Simulation summary

Calculations on RuCoNi2 (11-20) (R-3m) (5.1 Å slab) with PBEsol yield a D(E) averaged from about 0.2 eV below to about 0.2 eV above EF of 1.605 states/eV per atom, a spin polarization near the Fermi level of -37.79 % and a largest single-site spin moment (m_max) of 1.935 μ_B.